HfN (Fm-3m), on the lattice of NbN
functional: LDA
average DOS within approximately ±0.2 eV of the Fermi level: 0.276 states/eV per atom
mean magnitude of the group velocity on the Fermi surface: 11.78 10⁵ m/s

WHfO4 (Cmmm), on the lattice of WTiO4
functional: LDA
average DOS within approximately ±0.2 eV of the Fermi level: 0.527 states/eV per atom